Simulation summary

beta-Si3N4, Cd_{Si} defect, charge -1, spin 1/2, about Cs symmetry, nucleus: N with 3 Si at 1.74 to 1.77 Å, 2.87 Å from the atom with the most spin, mean of 2 alike by r²SCAN on HSE06 geometries => quadrupolar coupling constant CQ for nitrogen-14 -1.62 MHz, N↑ − N↓ in the atom's Voronoi cell 0.072 electrons
hexagonal GaN, nearest-neighbor In_{Ga}–V_{N} pair, charge 0, spin 1/2, about Cs symmetry, nucleus: N with 4 Ga at 1.93 to 1.95 Å, 1.95 Å from the atom with the most spin by r²SCAN on HSE06 geometries => quadrupolar coupling constant CQ for nitrogen-14 -0.10 MHz, N↑ − N↓ in the atom's Voronoi cell 0.089 electrons
wurtzite AlN (space group P6_3mc), nearest-neighbor Li_{Al}–O_{N} pair, charge +1, spin 1, about Cs symmetry, nucleus: N with 4 Al at 1.88 to 1.90 Å, 2.93 Å from the atom with the most spin, mean of 2 alike by r²SCAN on HSE06 geometries => quadrupolar coupling constant CQ for nitrogen-14 0.21 MHz, N↑ − N↓ in the atom's Voronoi cell 0.046 electrons
BN (space group F-43m), Mg on B's site, charge 0, spin 1/2, about C3v symmetry, nucleus: N with 3 B at 1.53 Å and 1 Mg at 1.87 Å, with the most spin by r²SCAN on HSE06 geometries => quadrupolar coupling constant CQ for nitrogen-14 -0.42 MHz, N↑ − N↓ in the atom's Voronoi cell 0.307 electrons
sinoite (Si2N2O), nearest-neighbor P_{Si}–P_{Si} pair, charge +1, spin 1/2, about C1 symmetry, nucleus: N with 1 P at 1.66 Å and 2 Si at 1.74 to 1.75 Å, 1.66 Å from the atom with the most spin by r²SCAN on HSE06 geometries (remark: this charge is never the stable one) => quadrupolar coupling constant CQ for nitrogen-14 -2.70 MHz, N↑ − N↓ in the atom's Voronoi cell 0.111 electrons